First-principles data

* wurtzite aluminum nitride (P6₃mc, no. 186), Zr_Al–Zr_Al, charge +1, spin 1/2, about Cs symmetry, nucleus: Al with 4 N at 1.86 to 1.91 Å, 3.11 Å from the atom with the most spin: PBEsol on HSE06 geometries ²⁷Al quadrupolar coupling constant -3.55 MHz, ∫(ρ↑ − ρ↓) dV over the atom's Voronoi cell 0.055 electrons
* sapphire (alumina), C_Al–F_O, charge +1, spin 1/2, about C1 symmetry, nucleus: Al with 6 O at 1.77 to 2.15 Å, 3.12 Å from the atom with the most spin: HSE06 ²⁷Al quadrupolar coupling constant 7.60 MHz, η 0.87, ∫(ρ↑ − ρ↓) dV over the atom's Voronoi cell 0.007 electrons, spin-up minus spin-down s occupation in the atom's PAW sphere 0.002 electrons, N_p↑ − N_p↓ in the atom's PAW sphere 0.002 electrons, d contribution to the site's PAW-sphere spin magnetisation 0.001 electrons
* anatase TiO2 (I41/amd), Al on Ti's site next to Y on Ti's site, charge -1, spin 1/2, about Cs symmetry, nucleus: Al with 6 O at 1.85 to 2.03 Å, part of the defect, 2.03 Å from the atom with the most spin: HSE06 (remark: this charge is never the stable one) ²⁷Al quadrupolar coupling constant -5.04 MHz, η 0.88, ∫(ρ↑ − ρ↓) dV over the atom's Voronoi cell -0.006 electrons, spin-up minus spin-down s occupation in the atom's PAW sphere -0.002 electrons, N_p↑ − N_p↓ in the atom's PAW sphere -0.003 electrons, d contribution to the site's PAW-sphere spin magnetisation -0.002 electrons
* C (Fd-3m), Al on C's site next to B on C's site, charge +1, spin 1/2, about Cs symmetry, nucleus: Al with 3 C at 1.80 to 1.84 Å and 1 B at 1.92 Å, part of the defect, 1.84 Å from the atom with the most spin: r2SCAN on HSE06 geometries (remark: probably depends on the cell's size; the sign means little, as η is near 1) ²⁷Al quadrupolar coupling constant 23.2 MHz
* beta-silicon nitride, Al_Si–Hf_Si, charge 0, spin 1/2, about Cs symmetry, nucleus: Al with 4 N at 1.79 to 1.86 Å, part of the defect, 1.86 Å from the atom with the most spin: HSE06 ²⁷Al quadrupolar coupling constant -9.08 MHz, η 0.77, ∫(ρ↑ − ρ↓) dV over the atom's Voronoi cell -0.002 electrons, spin-up minus spin-down s occupation in the atom's PAW sphere -0.002 electrons, N_p↑ − N_p↓ in the atom's PAW sphere -0.005 electrons, d contribution to the site's PAW-sphere spin magnetisation 0.002 electrons